Simulation summary

With MACE-MPA-0 (machine-learned potential), we obtain for MnCo3Ga2 (P-3m1) a Hill-averaged shear modulus GH of 88.78 GPa, an E_VRH of 227.4 GPa, a single-crystal elastic constant C11 of 322.2 GPa, a single-crystal elastic constant C12 of 113.5 GPa, a single-crystal elastic constant C13 of 84.91 GPa and a single-crystal elastic constant C33 of 344.4 GPa.
Calculations on CuTlS2 (P-4m2) with BEEF-vdW yield a Hill-averaged shear modulus GH of 19.24 GPa, an E_VRH of 51.23 GPa, a single-crystal elastic constant C11 of 83.62 GPa, a single-crystal elastic constant C12 of 25.56 GPa, a single-crystal elastic constant C13 of 42.99 GPa and a single-crystal elastic constant C33 of 64.68 GPa.
Calculations on Ca2CrNbO6 (C2/m) with MACE-MPA-0+D3(BJ) (machine-learned potential) yield a Hill-averaged shear modulus GH of 79.78 GPa, an E_VRH of 207.6 GPa, a Poisson's ratio (Voigt–Reuss–Hill average) of 0.301, a longitudinal sound velocity vl (polycrystalline) of 7.891 km s⁻¹, a vt (polycrystal) of 4.211 km s⁻¹ and a Debye temperature ΘD from the average sound velocity of 614.3 K.
With PET-OMat-S (machine-learned potential), we obtain for Mn4CoGa (C2/m) a Hill-averaged shear modulus GH of 61.53 GPa, an E_VRH of 141.6 GPa, a Poisson's ratio (Voigt–Reuss–Hill average) of 0.151, a longitudinal sound velocity vl (polycrystalline) of 4.284 km s⁻¹, a vt (polycrystal) of 2.747 km s⁻¹ and a Debye temperature ΘD from the average sound velocity of 394.3 K.
Calculations on Mg3Y2Co2 (Cmmm) with PET-OMat-S (machine-learned potential) yield a Hill-averaged shear modulus GH of 27.57 GPa, an E_VRH of 69.49 GPa, a Poisson's ratio (Voigt–Reuss–Hill average) of 0.261, a longitudinal sound velocity vl (polycrystalline) of 4.592 km s⁻¹, a vt (polycrystal) of 2.613 km s⁻¹ and a Debye temperature ΘD from the average sound velocity of 310.2 K.
Calculations on KBaAs (F-43m) (on the lattice of KBaSb) with DFT-LDA yield a Hill-averaged shear modulus GH of 9.28 GPa, an E_VRH of 22.41 GPa, a single-crystal elastic constant C11 of 33.81 GPa, a single-crystal elastic constant C12 of 2.26 GPa and a single-crystal elastic constant C44 of 6.40 GPa.
Calculations on Ta3CuAu2Zn6 (Cmmm) with PET-OMat-S (machine-learned potential) yield a Hill-averaged shear modulus GH of 45.53 GPa, an E_VRH of 122.3 GPa, a Poisson's ratio (Voigt–Reuss–Hill average) of 0.343, a longitudinal sound velocity vl (polycrystalline) of 3.938 km s⁻¹, a vt (polycrystal) of 1.926 km s⁻¹ and a Debye temperature ΘD from the average sound velocity of 257.2 K.
With PET-MAD-S 1.6 (machine-learned potential), we obtain for Hg4S2SeTe (P3m1) a Hill-averaged shear modulus GH of 14.11 GPa, an E_VRH of 38.48 GPa, a single-crystal elastic constant C11 of 65.92 GPa, a single-crystal elastic constant C12 of 39.02 GPa, a single-crystal elastic constant C13 of 32.92 GPa and a single-crystal elastic constant C33 of 81.34 GPa.
Calculations on Os9O10 (P-1) with MACE-MPA-0 (machine-learned potential) yield a Hill-averaged shear modulus GH of 52.73 GPa, an E_VRH of 143.0 GPa, a Poisson's ratio (Voigt–Reuss–Hill average) of 0.356, a longitudinal sound velocity vl (polycrystalline) of 4.136 km s⁻¹, a vt (polycrystal) of 1.958 km s⁻¹ and a Debye temperature ΘD from the average sound velocity of 287.3 K.
With MACE-MPA-0+D3(BJ) (machine-learned potential), we obtain for Pt3SSe5 (P31m) (remark: doubtful: it relaxed to a cell whose proportions differ from the given one's by over 8%) a Hill-averaged shear modulus GH of 36.03 GPa, an E_VRH of 92.16 GPa, a single-crystal elastic constant C11 of 209.6 GPa, a single-crystal elastic constant C12 of 92.39 GPa, a single-crystal elastic constant C13 of 53.77 GPa and a single-crystal elastic constant C33 of 44.07 GPa.
With Stillinger-Weber (force field), we obtain for Cd3STe2 (P3m1) a Hill-averaged shear modulus GH of 24.14 GPa, an E_VRH of 61.94 GPa, a single-crystal elastic constant C11 of 80.25 GPa, a single-crystal elastic constant C12 of 32.39 GPa, a single-crystal elastic constant C13 of 29.01 GPa and a single-crystal elastic constant C33 of 86.98 GPa.
Calculations on C18H14N2O2S2 (P21/c) with rVV10 yield a Hill-averaged shear modulus GH of 5.27 GPa, an E_VRH of 14.30 GPa and a Poisson's ratio (Voigt–Reuss–Hill average) of 0.356.